1. ZnS (F-43m), Frank partial bounding an intrinsic stacking fault, (111) stacking fault bounded by 1/3⟨111⟩ partials running along ⟨110⟩, minimum-energy core found, arrayed dipoles with a core-to-core spacing of 19 Å: r²SCAN (remark: not checked against measurements) shortest Zn-S bond length at the Zn core 2.27 Å, d<sub>max</sub>(Zn–S) at the Zn core 2.48 Å, minimum Zn-Zn bond length at the Zn core 2.37 Å, d<sub>max</sub>(Zn–Zn) at the Zn core 2.55 Å